- NaAlSi2O6 jadeite: r²SCAN optical permittivity ε_opt 2.73, min. optical phonon freq. (Γ point) 129 cm-1, highest zone-centre phonon wavenumber with the longitudinal-optical (LO) correction 1185 cm-1, mean wavenumber of the polar vibrational modes 308 cm-1
- TiCoNi2 intermetallic in No. 38: r²SCAN incompressibility 203 GPa
- SeO2 in P42/mbc, (100) surface: r2SCAN+rVV10 surface formation energy 0.45 J/m²
- AgCuHgSiS4 (101) in No. 82: r²SCAN surface formation energy 0.39 J/m²